Simulation summary

At the r2SCAN level, Al4Cu3Co in P4/mmm shows a minimum Co–Al interatomic distance of 2.46 angstrom and a minimum Cu–Al interatomic distance of 2.54 angstrom.
According to r2SCAN, the (110) face of NbInBaO5 in C2/c (O-terminated, with Ba beneath) has a surface energy per unit area of 0.8 J m-2.
According to HSE06, a Bi substitutional adjacent to a N substitutional in Si (elemental silicon) has a μ_spin(q = 0) of 0 μB.
According to r2SCAN, the (001) face of Ga6Mn2Hf3 in Pmmn (Hf-terminated, with 2 Ga and 2 Hf beneath and, on the other side, Ga-terminated, with Ga and 4 Mn beneath) has a surface energy averaged over both terminations of 1.60 J m-2 and a mean tensile surface stress averaged over in-plane directions of 1.0 N/m.
According to r2SCAN, the (001) face of monoclinic Pt2LaGe2 in P21/c (Ge-terminated, with LaPtGe beneath) has an azimuthally averaged tensile surface stress of 2.3 N/m.
At the r2SCAN level, a substitutionally disordered alloy of LuNb0.1Ta0.9O4 in C2/c shows an average Nb–O bond length of 1.89 angstrom and an average Ta–O bond length of 1.90 angstrom.
At the r2SCAN level, a neutral missing Al atom in Al5Rh2 in P63/mmc (lattice site 2a (0 0 0), μ_Al at the Al-rich limit) shows a formation energy of 2.0 eV.
At the HSE06 level, the (011) face of Bi2Ba2O5 in P21/c (Bi-terminated, with O beneath, from the bulk band edges) shows an electron affinity χ of 1.5 eV.